r2SCAN predicts that tetragonal CuFe2InSe4 in I-42m has a Cu 3d electron count per atom (filled states) of 9.8, a centroid of the occupied Cu 3d PDOS (E_VBM = 0) of -2.05 eV, a Fe 3d electron count per atom (filled states) of 6.4, a centroid of the occupied Fe 3d PDOS (E_VBM = 0) of -3.31 eV, an In 5s electron count per atom (filled states) of 1.1 and a centroid of the occupied In 5s PDOS (E_VBM = 0) of -6.77 eV.
HSE06 predicts that orthorhombic Ag2AuS4Sb in Pmn2_1 has a computed smallest direct gap of 1.52 eV, a computed fundamental gap including spin–orbit effects of 1.49 eV and a computed SOC-corrected minimum direct gap of 1.52 eV.
r2SCAN predicts that Hf2Mn3Si in C2/m has a (ρλ)_max (worst transport axis) of 16.8 ×10⁻¹⁶ Ω m² and a spin polarization of the current of 25 %.
r2SCAN predicts that tetragonal NbNi2Ru in P4/mmm has a spectral width of the hyperbolic regime of 0.00 eV and an average interband ε₂ between 800 and 2500 nm of 47.
r2SCAN+rVV10 predicts that monoclinic C8H7ClFNO in Cc has an elastic constant C46 of 0.4 GPa.
r2SCAN gives monoclinic LaPt2Si2 in P2_1/c a mean Bader atomic volume of lanthanum of 20.0 Å³, a mean Bader atomic volume of platinum of 23.2 Å³ and a mean Bader atomic volume of silicon of 12.7 Å³.
r2SCAN gives cubic FeGaMnNb in F-43m an orbital-resolved DOS at EF for Nb 4d (eV⁻¹ per Nb atom) of 0.33, an orbital-resolved DOS at EF for Mn 3d (eV⁻¹ per Mn atom) of 0.18, an orbital-resolved DOS at EF for Fe 3d (eV⁻¹ per Fe atom) of 0.51, an orbital-resolved DOS at EF for Ga 4s (eV⁻¹ per Ga atom) of 0.009 and an orbital-resolved DOS at EF for Ga 4p (eV⁻¹ per Ga atom) of 0.11.
r2SCAN+U gives triclinic MgO6Sc2V in P1 a site-resolved magnetic moment (V) of 0.76 μB.
r2SCAN gives tetragonal MgN5Zr4 in I4/m a shear elastic modulus of 168 GPa, a modulus of elasticity in tension of 409 GPa, a Poisson's ratio of 0.22, a mass density of 6.49 g/cm³, a bulk modulus −V(∂P/∂V) of 243 GPa and a universal anisotropy factor AU of 0.07.
r2SCAN+U+rVV10 gives monoclinic CoFr3O3 in P2_1/m a net spin moment of 0.00 Bohr magnetons per atom.
r2SCAN+rVV10 predicts that monoclinic AlGaSe3 in Cc has a Ga 4s electron count per atom (filled states) of 1.0, a centroid of the occupied Ga 4s PDOS (E_VBM = 0) of -7.22 eV, a Ga 4p electron count per atom (filled states) of 1.7, an Al 3p electron count per atom (filled states) of 1.7, a Se 4p electron count per atom (filled states) of 4.5 and a centroid of the occupied Se 4p PDOS (E_VBM = 0) of -2.62 eV.
r2SCAN+U gives leningradite (Cl2Cu3O8PbV2) a Pb 6s electron count per atom (filled states) of 1.9, a centroid of the occupied Pb 6s PDOS (E_VBM = 0) of -5.42 eV, a Pb 6p electron count per atom (filled states) of 0.9, a centroid of the occupied Pb 6p PDOS (E_VBM = 0) of -2.79 eV, a Cu 3d electron count per atom (filled states) of 9.1 and a centroid of the occupied Cu 3d PDOS (E_VBM = 0) of -3.59 eV.
r2SCAN gives Hf5Fe4Ag in P4/mmm a Hf 5d electron count per atom (filled states) of 3.1, a centroid of the occupied Hf 5d PDOS (EF = 0) of -2.28 eV, a Fe 3d electron count per atom (filled states) of 6.9, a centroid of the occupied Fe 3d PDOS (EF = 0) of -1.64 eV, an Ag 4d electron count per atom (filled states) of 9.7 and a centroid of the occupied Ag 4d PDOS (EF = 0) of -5.51 eV.
r2SCAN+rVV10 gives triclinic C16H14INS in P-1 a C 2p electron count per atom (filled states) of 2.8, a centroid of the occupied C 2p PDOS (E_VBM = 0) of -5.43 eV, a H 1s electron count per atom (filled states) of 0.7, a centroid of the occupied H 1s PDOS (E_VBM = 0) of -6.33 eV, a N 2p electron count per atom (filled states) of 2.8 and a centroid of the occupied N 2p PDOS (E_VBM = 0) of -6.42 eV.
r2SCAN gives tetragonal CCeSi2W2 in P4/mmm a reflectivity for light of wavelength 450 nm of 48 %, a reflectivity for light of wavelength 550 nm of 51 %, a reflectivity for light of wavelength 633 nm of 50 % and a reflectivity for light of wavelength 650 nm of 50 %.
r2SCAN gives monoclinic strontium tantalum oxynitride in Cc a CBM effective mass of 0.75 mₑ.
r2SCAN gives orthorhombic FeZn2 in Cmcm a V/N of 13.1 Å3/atom.
r2SCAN predicts that orthorhombic CrIr5Mo2 in Amm2 has a shear elastic modulus of 185 GPa, a modulus of elasticity in tension of 464 GPa, a Poisson's ratio of 0.26, a mass density of 17.6 g/cm³, a bulk modulus −V(∂P/∂V) of 317 GPa and a universal anisotropy factor AU of 0.07.
r2SCAN+rVV10 predicts that AlPS4 in P-42c has a shear elastic modulus of 10.9 GPa, a modulus of elasticity in tension of 27.7 GPa, a Poisson's ratio of 0.27, a mass density of 2.14 g/cm³, a bulk modulus −V(∂P/∂V) of 16.0 GPa and a universal anisotropy factor AU of 5.5.
r2SCAN+rVV10 predicts that LaFe in R-3m has a bare plasma frequency ωpl of 2.13 eV, a root-mean-square Fermi velocity of 2.22 ×10⁵ m/s, a figure of merit ρ0λ of 26.3 ×10⁻¹⁶ Ω m², a ħω_p,min of 1.65 eV, a max. plasma freq. of 2.33 eV and a product of bulk resistivity and mean free path (ρ0λ) along the optimal axis of 22.5 ×10⁻¹⁶ Ω m².
r2SCAN predicts that orthorhombic rubidium in Fddd has an Im ε_inter at ħω = 3 eV of 0.14 and an Im ε_inter at ħω = 5 eV of 0.19.
r2SCAN gives cubic In2Pd in Fm-3m a mean Bader atomic volume of palladium of 22.1 Å³ and a mean Bader atomic volume of indium of 21.6 Å³.
HSE06 gives Rb3Pa2UAs6 in C2/m a computed electronic band gap of 1.12 eV.
r2SCAN+rVV10 shifted to the HSE06 gap predicts that monoclinic C16H16Cl2O2Sn in Cc has a n(0) of 1.73, an optical dielectric constant of 2.98, an index of refraction n for 589 nm light of 1.76, a Δn (long-wavelength limit) of 0.040, a birefringence at 589 nm of 0.046 and an Abbe coefficient of 30.